Simulation summary

At the r2SCAN+rVV10 level, amorphous (ZrO₂)₀.₆₄₂(SiO₂)₀.₃₀₅(Y₂O₃)₀.₀₅₃ (remark: a learned potential made the glass; this method failed its lab check; its conductivities tend to be low) shows an Allen-Feldman thermal conductivity at room temperature of 0.853 W/mK and a heat diffusivity at room temperature of 0.376 mm²/s.
At the r2SCAN+rVV10 level, amorphous (SiO₂)₀.₆₂(CaO)₀.₃₈ (remark: a learned potential made the glass; this method failed its lab check; its conductivities tend to be low) shows an Allen-Feldman thermal conductivity at room temperature of 0.807 W/mK and a heat diffusivity at room temperature of 0.408 mm²/s.
According to r2SCAN+rVV10, amorphous (SnO₂)₀.₈₁₇(In₂O₃)₀.₁₁₂(Ga₂O₃)₀.₀₇₁ (remark: a learned potential made the glass; this method failed its lab check; its conductivities tend to be low) has an Allen-Feldman thermal conductivity at room temperature of 0.804 W/mK and a heat diffusivity at room temperature of 0.324 mm²/s.
At the r2SCAN+rVV10 level, amorphous Ge48In13Se27Te12 (remark: a learned potential made the glass; this method failed its lab check; its conductivities tend to be low) shows an Allen-Feldman thermal conductivity at room temperature of 0.209 W/mK and a heat diffusivity at room temperature of 0.142 mm²/s.
At the r2SCAN+rVV10 level, amorphous (In₂O₃)₀.₂₉₈(Ga₂O₃)₀.₂₂₉(ZnO)₀.₂₉(SnO₂)₀.₁₈₃ (remark: a learned potential made the glass; this method failed its lab check; its conductivities tend to be low) shows an Allen-Feldman thermal conductivity at room temperature of 0.795 W/mK and a heat diffusivity at room temperature of 0.311 mm²/s.
According to r2SCAN+rVV10, amorphous (Al₂O₃)₀.₇₂₄(HfO₂)₀.₂₇₆ (remark: a learned potential made the glass; this method failed its lab check; its conductivities tend to be low) has an Allen-Feldman thermal conductivity at room temperature of 1.19 W/mK and a heat diffusivity at room temperature of 0.481 mm²/s.
According to r2SCAN+rVV10, amorphous C95Si5 at 3.450 g/cm³ (remark: a learned potential made the glass; the glass is under strong stress; this method failed its lab check; its conductivities tend to be low) has an Allen-Feldman thermal conductivity at room temperature of 2.22 W/mK and a heat diffusivity at room temperature of 1.08 mm²/s.
According to r2SCAN+rVV10, amorphous Hf67Ti23Nb10 oxide (remark: a learned potential made the glass; this method failed its lab check; its conductivities tend to be low) has an Allen-Feldman thermal conductivity at room temperature of 0.852 W/mK and a heat diffusivity at room temperature of 0.337 mm²/s.